{"compound": "CsYLuBr7", "space_group": "Amm2", "method": "HSE06", "V/N [Å^3/atom]": 36.0}
{"compound": "BaSrPdAg", "space_group": "C2", "method": "vdW-DF", "V/N [Å^3/atom]": 32.6}
{"compound": "AgCuGeSe3", "space_group": "Cc", "method": "PBEsol", "V/N [Å^3/atom]": 22.9}
{"compound": "GdAlF6", "space_group": "Fm-3m", "method": "r2SCAN", "V/N [Å^3/atom]": 16.3}